YNi4Sn6 (I-42m), (1 0 0) face, 10.1 Å film
functional: HSE06
work function: 4.38 eV

Ru2IrSi3 (P4/mmm), (110) surface, 10.4 Å film
functional: r2SCAN
work function: 4.88 eV

La3Co2Ni4 (C2/m), (010) surface, 5.9 Å film
functional: PBEsol
remark: doubtful: the cell isn't fully relaxed
work function: 3.32 eV

BaMn2Ge2 (I4/mmm), (1 0 1) face, 3.8 Å film
functional: HISS
remark: doubtful
work function: 4.43 eV

FeRh5Ga4 (P4/mmm), (1 1 0) face, 8.4 Å film
functional: r2SCAN+rVV10
work function: 4.97 eV

LaYNi2Ge4 (Amm2), (1 1 0) face, 5.9 Å film
functional: r2SCAN
work function: 3.89 eV

PtNiCu6 (C2/m), (0 1 0) face, 7.3 Å film
functional: HSE06
remark: doubtful: the k-mesh, or the interpolation on it, may be too coarse
work function: 4.68 eV

NbWGe4 (C2/m), (1 0 0) face, 12.5 Å film
functional: PBEsol
work function: 4.26 eV

TaPtS2Se2, chlorine-for-selenium substitution (ClSe) (next to 2 Pt and 1 Ta) in a sheet, 6.25% Cl
functional: SOGGA
work function: 4.76 eV

Cu3Al4 (R-3m), (11-20) face, 5.6 Å film
functional: PBEsol
work function: 4.31 eV

NbMo (Fd-3m), (311) surface, 7.7 Å film
functional: HISS
work function: 3.88 eV

HfFe4Ge6 (I-42m), (0 0 1) face, 13.0 Å film
functional: r2SCAN
work function: 5.15 eV

RhPt3 (R-3m), (11-20) surface, 6.9 Å film
functional: HSE06
work function: 4.85 eV

Ta2AlC MAX phase, (11-20) face, 6.1 Å film
functional: HSE06
work function: 3.76 eV

Zr2PtGe, thin (010)-oriented layer, about 8 Å thick (on the ordered crystal's own axes), with Ag for the outermost Pt
functional: PBEsol
work function: 3.80 eV

AgAl8 (I4/mmm), (101) surface, 10.9 Å film
functional: TM
work function: 4.25 eV

Ni2AgAl3 (P3m1), (11-20) surface, 4.2 Å film
functional: PBEsol
work function: 4.48 eV

FeNiZn2 (P4/mmm), (1 1 0) face, 3.7 Å film
functional: PBEsol
work function: 4.47 eV

NiAu5 (C2/m), (1 0 0) face, 8.7 Å film
functional: PBEsol
work function: 5.10 eV

beta-U2N3, (0001) face, 17.0 Å film
functional: MS1
work function: 3.82 eV

SrCaNiZn (R3m), (11-20) surface, 6.3 Å film
functional: AM05
work function: 1.92 eV

LaFeSi2 (Cmcm), (1 0 0) face, 6.2 Å film
functional: HSE06
work function: 3.80 eV

BaMgPtGe2 (I-4m2), (100) surface, 4.4 Å film
functional: HSE06
work function: 2.68 eV

Ag2Zn2Sn (P4/mbm), (101) surface, 10.7 Å film
functional: PBEsol
work function: 4.26 eV

Fe13Si2 (C2/m), (1 0 0) face, 11.3 Å film
functional: HSE06
remark: doubtful
work function: 4.32 eV

Sc2ZnAl (P4/mmm), (110) surface, 7.0 Å film
functional: mBEEF
work function: 4.05 eV

MnPd2Ga, thin (100)-oriented layer, about 8 Å thick ({110} on the underlying tetragonal axes), with Al for the outermost Ga
functional: PBEsol
work function: 4.49 eV

Sr2PdZn (R3m), (11-20) surface, 4.4 Å film
functional: r2SCAN+SOC
work function: 2.62 eV

SrCuMnSe3 (P21/m), (010) surface, 5.9 Å film
functional: HISS
remark: doubtful: this k-mesh is coarse for a metal
work function: 4.56 eV

Nb4Mo (I4/m), (110) surface, 10.3 Å film
functional: r2SCAN
work function: 3.69 eV

Zr2TiGa2 (P4/mbm), (1 0 0) face, 3.5 Å film
functional: r2SCAN
work function: 3.93 eV

Mg6Si2N (Fm-3m), (111) surface, 14.6 Å film
functional: r2SCAN
work function: 3.94 eV